Q: What does DFT-r2SCAN give for Si substituting for As (site 2 of 3) in La2VRh3As4 (space group C222) (1 in 12)?
A: The N(E) within ~0.4 eV of EF is 0.468 states/eV per atom, the spin polarization ratio near the Fermi energy is 9.16 %, the total spin magnetic moment of the cell is 6.873 Bohr magnetons and the largest on-site spin moment is 2.227 Bohr magnetons.

Task: estimate the DFT-PBEsol result for CsNa₃La₂Ru₂O₁₂ (space group P4̄m2, no. 115).
Answer: N(E) within ~0.4 eV of EF 0.454 states/eV per atom

Task: estimate the DFT (LDA) result for the point defect Sr_K in K₂HfTaO₆ (space group Fm3̄m, no. 225) (1 of 8 replaced).
Answer: N(E) within ~0.4 eV of EF 0.410 states/eV per atom

Q: What does DFT-PBEsol give for AuCu₂SbS₄ (space group I4̄2m, no. 121)?
A: The N(E) within ~0.4 eV of EF is 0.330 states/eV per atom.

Q: What does DFT-HSE06 give for SrCuP (space group P-6m2)?
A: The N(E) within ~0.4 eV of EF is 0.108 states/eV per atom.

Task: estimate the DFT-r2SCAN result for CuAgIn₁₂Bi₂ (space group I4/mmm, no. 139).
Answer: N(E) within ~0.4 eV of EF 0.412 states/eV per atom

Q: What does DFT-r2SCAN give for Hf₄InGaN₂ (space group P6̄m2, no. 187)?
A: The N(E) within ~0.4 eV of EF is 0.318 states/eV per atom.

Q: What does DFT-r2SCAN give for Ni3Sn-type Ni₃In?
A: The N(E) within ~0.4 eV of EF is 0.841 states/eV per atom, the spin polarization ratio near the Fermi energy is -42.07 % and the largest on-site spin moment is 0.296 Bohr magnetons.